Crystal & Case & Method & Remark & Energy of the transition state less that on the clean surface, both relative to the gas [eV] \\
\hline
conversion of adsorbed CH3CH(CH3)OH to adsorbed CH3CH(CH3)O plus adsorbed hydrogen on Ru(0001) covered beforehand by 1.3 hfac per nm² & 1.59 nm² cell, hfac: hexafluoroacetylacetonate & optB88-vdW//rev-vdW-DF2 & the same calculation in rev-vdW-DF2 missed its lab check on clean surfaces' barriers; the barrier may be too high, as the path starts above the reactants' lowest state; the clean surface's cell may differ in width & -0.20 \\